Calculated properties

Crystal & Symmetry & System & Functional & Remark & Result \\
\hline
V$_3$Mg$_2$O$_8$ & C2/m & (1 0 0) surface plane, thickness t = 14.6 Å & PBEsol & - & total magnetic moment per atom 0.18 μB/atom \\
AlGaNi$_2$Rh$_2$Ti$_2$ & P-4m2 & - & PBEsol & - & electronic density of states near the Fermi level (within about 0.4 eV) 0.851 states/eV per atom \\
L21 InAg$_2$Sc & - & neutral In-on-Ag antisite, 64-atom simulation cell, with respect to the elemental phases & WC & doubtful: it includes the strain energy of another functional's geometry & E$_f$ 0.14 eV \\
Ti$_5$Se$_4$ & I4/m & (1 0 1) surface plane, thickness t = 6.5 Å & PBEsol & - & electronic density of states near the Fermi level (within about 0.2 eV) 1.086 states/eV per atom \\
RuRh2Pt & P4mm & (110) surface, 3.8 Å film & PBEsol & - & surface energy σ 2.75 J m⁻² \\
Sb$_6$S$_2$Se$_2$Te$_5$ & P-1 & neutral Sb-on-Se antisite, 30-atom supercell & rVV10 & - & mean outward displacement of first-shell atoms from the defect site 0.022 Å; largest atomic shift in the host crystal 0.379 Å \\
ZnMgSc$_6$O$_2$ & Fm-3m & - & r2SCAN+D3(BJ) & - & average volume per atom 16.9 Å³ per atom \\
Mo$_4$Nb$_3$Ta & P2/m & - & r2SCAN & - & formation energy per atom -0.09 eV per atom \\